{"formula": "MnCo2Sn", "sg": "Fm-3m", "case": "-3% uniaxial strain along [110]", "xc": "HSE06", "density of states within about 0.2 eV of the Fermi level [states/eV per atom]": 0.587, "spin polarisation near the Fermi level [%]": -61.25, "largest spin moment on one atom [μB]": 4.072, "measured": "unstrained MnCo2Sn (L2_1, Fm-3m): ordered moment 3.6 μB (for Mn)"}
{"formula": "trigonal Ti2NbAlC2", "sg": "P3m1", "xc": "r²SCAN+rVV10", "remark": "doubtful: it includes the strain energy of another functional's geometry", "formation energy [eV/atom]": -0.83}
{"formula": "B3As2Sb", "sg": "Imm2", "case": "+1.5% uniaxial strain along [010]", "xc": "HSE06", "calculated band gap [eV]": 1.39}
{"formula": "Y2ScInN4", "sg": "P4mm", "case": "+2% biaxial strain in the (001) plane, other dimensions held", "xc": "SCAN0", "calculated smallest direct gap [eV]": 2.508}